Computed values

We ran HSE06 ΔSCF on r2SCAN+rVV10 geometries on a C atom (bonded to H, 2 C and Ru, and to Hf of the surface; one of 2 alike) of intact adsorbed RuCp2 on bare monoclinic-phase HfO₂ (001) substrate (coverage 0.95 per nm²) (remark: its lab check passed, but had no case like this; the surface is metastable, as it has a lower form; a bond of the surface opens) and found that its core-level C 1s binding energy (from the vacuum level of the adsorbate-free surface, calibrated to one measured line) is 290.83 eV.